First-principles data

## non-crystalline SiO2 with 4.1 surface OH groups per square nanometer, reaction O-H* + MoO2Cl2 → O-MoO2Cl* + HCl at a full inhibitor layer of ethanol (bound by EtOH + OH* → C2H5O* + H2O; 3.4 per nm²), supercell area 1.45 nm², p_gas = 10 Pa
transition-state theory on rev-vdW-DF2//r²SCAN+rVV10 results
remark: not checked against measurements; one patch of a glass that a learned potential made; the slab has a lower form; with estimated vibrations
log k (base 10, k in s⁻¹) for the surface reaction from the adsorbed state at 400 °C: 3.4